Simulation summary

When gaseous SO2Cl⁻ (singlet, anion of: chlorodioxosulfur) is calculated with ωB97X-D3(BJ), the zero-point energy is 0.236 eV.